| Compound | Symmetry | System | Theory | Distance from the As atom to its nearest neighbour, Zr (charge -1) [Å] | Displacement of the As atom from the lattice site (charge -1) [Å] |
|---|---|---|---|---|---|
| HfZrO4 | P-1, no. 2 | As_O center, an ordered alloy, on the 2i site with 1 Hf + 2 Zr + 1 O neighbours at a mean 2.20 Å | hybrid DFT (HSE06) | 2.44 | 0.95 |